First-principles data

Crystal, Case, Theory, Remark, "Kinetic energy left in the outward centre-of-mass motion of H₂O once free of the surface, estimated for a recoil of 2.806 eV [eV]"
"rearranged form of amorphous HfO2 with F, then modified (added HF: 1.7 per nm²)", "recoil ejection of H2O from the surface, kick along the outward normal to the group H2O as a whole, which has 1 O-Hf bond to the surface and whose O lies 0.58 Å below the highest atom, 1.19 nm² cell at 0 K", r²SCAN molecular dynamics, not checked against measurements; a learned potential made the glass, 1.13